Simulation summary

[v2-sregTM] orthorhombic vanadium diselenide (Cmce), 2D sheet, 2 layers: electron affinity = 5.43 eV
[GGA-PBEsol] IrSb2 (P21/c), (010) surface, 6.6 Å film: electron affinity = 4.51 eV
[r2SCAN+SOC] Ruddlesden-Popper Sr2TiO4 (I4/mmm), (100) surface, 5.8 Å film: electron affinity = 1.69 eV
[r2SCAN+D3(BJ)] (11-20) rhombohedral cadmium sulfide surface (R3m), 8.2 Å film: electron affinity = 4.11 eV [observed: CdS (P63mc): electron affinity = 4.5 eV]
[HSE] (110) tetragonal CuCaAs surface (I4_1md), 7.2 Å film: electron affinity = 3.39 eV
[r²SCAN] (100) orthorhombic SrO3 surface (Aea2), 17.6 Å film: electron affinity = 1.47 eV
[BEEF-vdW] monoclinic ZrCu2S3 (P2_1/m), 2D sheet, 3 layers: electron affinity = 4.95 eV
[HSE06+D3] monoclinic ruthenium diselenide (C2/m), 2D sheet, 3 layers: electron affinity = 4.27 eV
[r²SCAN] Pb5S2SeTe2 (C2/m), (010) surface, 8.7 Å film: electron affinity = 3.45 eV
[EV93] hexagonal LaHBr2 (P6_3/mmc), 2D sheet, 2 layers: electron affinity = 3.04 eV
[WC] lead hexafluorozirconate, (110)-oriented film, about 9 Å thick, with Br for the outermost F: electron affinity = 3.72 eV
[sX-LDA] AsP5 (Cm), sheet, 3 layers (remark: doubtful): electron affinity = 4.46 eV